Simulation summary

the thermal ALD cycle for CoSi2 on the Si-terminated (111) face of CoSi2 (first half-cycle Co(Me-amd)2, second half-cycle SiH2Cl2) (doses: 10 Pa for 2 s then 100 Pa for 10 s, with 5 s purges, Me-amd: N,N'-dimethylacetamidinate) was studied in a mean-field microkinetic model on r2SCAN+rVV10//rev-vdW-DF2 (worse than guessing on published processes) (remark: this model missed its lab check; growth from the precursor alone may be false; the precursor already loosens a ligand as it lands; the model has no sink for the precursor's carbon, so any that stays limits growth; the precursor may be bound too weakly, as this method favours another spin; saturation is unsure, as dense layers rebuild the surface; unlimited, CVD-like growth from an endless supply of gas, off the film's composition, with solid C favoured), where its net growth per cycle (GPC) of Co at 200 °C equals 2.1 atoms/nm², its net growth per cycle (GPC) of Si at 200 °C equals 0.0066 atoms/nm², its net growth per cycle (GPC) of Co at 300 °C equals 92 atoms/nm², its net growth per cycle (GPC) of Si at 300 °C equals 0.079 atoms/nm², its net growth per cycle (GPC) of Co at 400 °C equals 4000 atoms/nm² and its net growth per cycle (GPC) of Si at 400 °C equals 2.4 atoms/nm².
the CoCl2(TMEDA)/SiH2I2 thermal ALD process for CoSi on CoSi(100) with mixed Co/Si termination (doses: 10 Pa for 2 s then 100 Pa for 10 s, with 5 s purges, tmeda: tetramethylethylenediamine) was studied in a mean-field microkinetic model on r2SCAN+rVV10//rev-vdW-DF2 (worse than guessing on published processes) (remark: this model missed its lab check; growth from the precursor alone may be false; the precursor already loosens a ligand as it lands; the model has no sink for the precursor's carbon, so any that stays limits growth; some by-products' volatility is assumed; the slab's lower magnetic state isn't used; self-limited growth, off the film's composition, with solid C favoured; the amount may depend on the film's assumed reach), where its net growth per cycle (GPC) of Co at 400 °C equals 14 atoms/nm² and its net growth per cycle (GPC) of Si at 400 °C equals 28 atoms/nm².